First-principles data

IrFe2Zr3 (P4/mmm) by PBEsol → near-Fermi-level density of states (DOS, window half-width ≈ 0.4 eV) 0.678 states/eV per atom, spin polarization near the Fermi level 30.71 %, maximum spin magnetic moment on a single atom 0.745 Bohr magnetons
TiSi4C5 (Imm2), B(C) center (next to 4 Si), 1 in 25 by HSE06 → substitution energy 2.6 eV
Sr2Au2PAs (P-6m2), neutral Li interstitial, 24-atom cell, from the pure elements by PBEsol+D3(BJ) (remark: doubtful: it includes the strain energy of another functional's geometry) → defect formation enthalpy ΔH_f 0.8 eV
Cu3In (I4/mmm), (100) surface, 5.7 Å film by HSE06 → work function 4.2 eV
Al8C3N4 (R-3m), Se substituting for C (4-fold site), 1 in 12 by r2SCAN → a-axis lattice constant 3.244 Å, cell parameter along the c axis 55.39 Å, mean dopant-site bond length (CN = 4) 2.265 Å, relative change in mean atomic volume 1.985 %
CsVCl6 (F-43m), (110) surface, 10.6 Å film by BEEF-vdW (remark: doubtful: it includes the strain energy of another functional's geometry) → surface energy per unit area 0.1 J/m^2
IrCo2Ag (R-3m), (11-20) surface, 6.6 Å film by PBEsol → surface energy per unit area 2.2 J/m^2
Nb3V5 (Cmmm) by optPBE-vdW → near-Fermi-level density of states (DOS, window half-width ≈ 0.2 eV) 1.404 states/eV per atom
Hf3Ta2S3Se7 (P3m1), neutral S vacancy (site 1 of 3), 45-atom cell, from the pure elements by rVV10 → defect formation enthalpy ΔH_f 3.0 eV
InPt2Pd6 (Immm) by r2SCAN → average distance from Pd to its 12 nearest neighbors 2.793 Å
MnTe2 (P-3m1), 2D sheet, 2 layers by HSEsol (remark: doubtful: this k-mesh is coarse for a metal) → work function 5.1 eV
Sr3Ag11 (C2/m), La substituting for Sr (16-fold site), 1 in 6 by PET-OMat-S (machine-learned potential) → substitution energy -0.1 eV
Zn2NiRh (P4/mmm) by HSE06 → near-Fermi-level density of states (DOS, window half-width ≈ 0.4 eV) 0.252 states/eV per atom
In6ReO12 (R-3), neutral O vacancy (4-fold site), 38-atom cell by r²SCAN+rVV10 → net spin magnetic moment per cell 2 Bohr magnetons, maximum spin magnetic moment on a single atom 0.492 Bohr magnetons
Ga2Mg3GeO8 (Cm), neutral Mg(Ga) center (site 2 of 2), 28-atom cell, from the pure elements by HSE06 → defect formation enthalpy ΔH_f 0.5 eV
RhFeBaAs2 (I-4m2) by r2SCAN → mean atomic volume 21 A^3/atom